{"formula": "AgMgCa", "sg": "I4mm", "xc": "DFT-PBEsol", "compression modulus [GPa]": 41}